DFT results

With r2SCAN, we obtain for hexagonal Be2Mn (space group P6_3/mmc) a maximum local moment m_max of 3.08 Bohr magnetons, a spontaneous magnetization of 0.00 T, an absolute DOS spin polarization at EF of 0.00 % and a min(E_non-FM) − EFM of -226 meV per magnetic atom.
With the RPA on the volume (on r2SCAN's orbitals), we obtain for tetragonal CaGe2Rh2 (space group I4/mmm) an equilibrium volume V0 within the random phase approximation (RPA) of 17.70 Å^3/atom.